At the r²SCAN level, CaFeCoB2 (I-4m2) shows a PDOS(E$_{F}$) of calcium 3d orbitals per eV per atom of Ca of 0.22, a PDOS(E$_{F}$) of iron 3d orbitals per eV per atom of Fe of 0.88, a PDOS(E$_{F}$) of cobalt 3d orbitals per eV per atom of Co of 0.67 and a PDOS(E$_{F}$) of boron 2p orbitals per eV per atom of B of 0.15.